Simulation summary

Task: estimate the RPBE//rev-vdW-DF2 result for Mo(CH2CHCHCH2)3(a) → Mo(CH2CHCHCH2)2(CH2CHCCH2)(a) + H(a) on the Mo(110) facet (remark: the barrier may be far too high, as the path may not begin at the reactant's lowest pose).
Answer: ETS − EIS, with the adsorbed reactant as initial state 1.00 eV

Q: What does RPBE//rev-vdW-DF2 give for the reaction Ir(CH2CHCHCH2)(Cp)* → Ir(Cp)* + CH2CHCHCH2* on Ir(211) precovered with 7.7 O per nm² (periodic surface cell of 1.82 square nanometres) (remark: the reactant is unbound in this method, so this means little)?
A: The ETS − EIS, with the adsorbed reactant as initial state is 0.89 eV.

Task: estimate the r²SCAN+rVV10//rev-vdW-DF2 result for the reaction CH3CH(CH3)NH2* → CH3CH(CH3)NH* + H* on Al-terminated NiAl(100) (remark: the same calculation in rev-vdW-DF2 missed its lab check).
Answer: ETS − EIS, with the adsorbed reactant as initial state 0.92 eV and transition-state level on the energy profile, with the gas-phase reactant as zero -0.70 eV

Task: estimate the r²SCAN+rVV10//rev-vdW-DF2 result for the reaction CH3OH* → CH3* + OH* on Ru(0001) precovered with 1.3 dmpd per nm² (1.59 nm² cell, dmpd: 2,4-dimethylpentadienyl) (remark: the same calculation in rev-vdW-DF2 missed its lab check on clean surfaces' barriers; a structure isn't fully relaxed).
Answer: ETS − EIS, with the adsorbed reactant as initial state 1.54 eV, transition-state energy relative to the separately adsorbed products 2.42 eV and transition-state level on the energy profile, with the gas-phase reactant as zero 0.74 eV

Task: estimate the r²SCAN+rVV10//rev-vdW-DF2 result for the loss of one H atom from adsorbed Rh(CH2CHCH2)3 to the Rh(211) surface, leaving Rh(CH2CHCH2)2(CH2CHCH)* and H*, at a CH2CHCH2 precoverage of 2.2 per nm² (periodic surface cell of 1.78 square nanometres) (remark: the same calculation in rev-vdW-DF2 missed its lab check on clean surfaces' barriers; the slab's lower magnetic state isn't used).
Answer: ETS − EIS, with the adsorbed reactant as initial state 0.35 eV, transition-state level on the energy profile, with the gas-phase reactant as zero -2.44 eV and ETS(covered) − ETS(clean), both relative to the gas phase 2.01 eV

Q: What does rev-vdW-DF2 give for the reaction AlH(Me-amd)* → Al(Me-amd)* + H* on Al-terminated Ni2Al3(10-11) (Me-amd: N,N'-dimethylacetamidinate) (remark: this method missed its lab check)?
A: The ETS − EIS, with the adsorbed reactant as initial state is 1.03 eV.

Task: estimate the r²SCAN+rVV10//rev-vdW-DF2 result for AlClI* → AlI* + Cl* on Al/Cu-terminated η2-CuAl(001) (axes b < c < a) (remark: the same calculation in rev-vdW-DF2 missed its lab check).
Answer: ETS − EIS, with the adsorbed reactant as initial state 0.67 eV

Q: What does rev-vdW-DF2 give for *SiH2 → *SiH + *H on t-MoSi2(112) (tetragonal phase, Si-terminated) (remark: this method missed its lab check)?
A: The ETS − EIS, with the adsorbed reactant as initial state is 0.57 eV.

Q: What does rev-vdW-DF2 give for the reaction Ni(CH2CHCH2)(Cp)* → Ni(CH2CHCH2)* + (Cp)* on Ni/Si-terminated NiSi(111) precovered with 2.6 Si per nm² (periodic surface cell of 1.16 square nanometres) (remark: this method missed its lab check on clean surfaces' barriers; DFT didn't follow the whole path)?
A: The ETS − EIS, with the adsorbed reactant as initial state is 0.91 eV.

Task: estimate the RPBE//rev-vdW-DF2 result for the reaction Al(CH3)2(Cp)* → Al(CH3)2* + (Cp)* on Al-terminated RuAl(100) (remark: an adsorbate's ring lies on the surface, and has nearly left its metal).
Answer: ETS − EIS, with the adsorbed reactant as initial state 0.13 eV

Task: estimate the optB88-vdW//rev-vdW-DF2 result for the reaction Al(C2H5)I* → AlI* + C2H5* on Al/Cu-terminated θ-CuAl2(101) (remark: the same calculation in rev-vdW-DF2 missed its lab check).
Answer: ETS − EIS, with the adsorbed reactant as initial state 0.88 eV

Q: What does rev-vdW-DF2 give for the reaction Ti(CH3)Cl3* → TiCl3* + CH3* on Al-terminated γ-TiAl(110) precovered with 6.6 C2H5 per nm² (periodic surface cell of 1.37 square nanometres) (remark: this method missed its lab check on clean surfaces' barriers; the surface itself rearranges; an adsorbed state may be short-lived; the barrier may be far too high, as the path may not begin at the reactant's lowest pose; the layer rearranges into a higher form than its reference, and a lower one may exist; may include a further rebuilding of the surface)?
A: The ETS − EIS, with the adsorbed reactant as initial state is 3.00 eV.

Q: What does RPBE//rev-vdW-DF2 give for splitting of adsorbed cyclo[CH(SiH)CHCHCHCH] into adsorbed Cp and adsorbed SiH on the Co/Si-terminated (110) facet of CoSi2?
A: The ETS − EIS, with the adsorbed reactant as initial state is 0.44 eV.

Task: estimate the r²SCAN+rVV10//rev-vdW-DF2 result for the reaction Si2Cl6* → SiCl2SiCl3* + Cl* on Co/Si-terminated CoSi(100) precovered with 3.4 CO per nm² (1.17 nm² cell) (remark: the same calculation in rev-vdW-DF2 missed its lab check on clean surfaces' barriers; the slab's lower magnetic state isn't used).
Answer: ETS − EIS, with the adsorbed reactant as initial state 0.09 eV and ETS(covered) − ETS(clean), both relative to the gas phase 0.58 eV

Q: What does r²SCAN+rVV10//rev-vdW-DF2 give for the reaction HfH(cyclo[CCHCHCHCH])(NH)Cl* → HfH(NH)Cl* + cyclo[CCHCHCHCH]* on Hf/N-terminated HfN(100) (remark: the same calculation in rev-vdW-DF2 missed its lab check; the saddle has no imaginary mode on a rigid slab; an earlier saddle may be higher)?
A: The ETS − EIS, with the adsorbed reactant as initial state is 1.11 eV.

Q: What does optB88-vdW//rev-vdW-DF2 give for the reaction Si2Cl6* → SiCl2SiCl3* + Cl* on Si-terminated C54-TiSi2(111) precovered with 3.3 (Cp) per nm² (periodic surface cell of 1.82 square nanometres) (remark: the same calculation in rev-vdW-DF2 missed its lab check on clean surfaces' barriers; the barrier may be too high, as the path starts above the reactants' lowest state; the barrier may be too low, as DFT didn't follow the whole path)?
A: The ETS − EIS, with the adsorbed reactant as initial state is 1.38 eV and the transition-state level on the energy profile, with the gas-phase reactant as zero is 0.57 eV.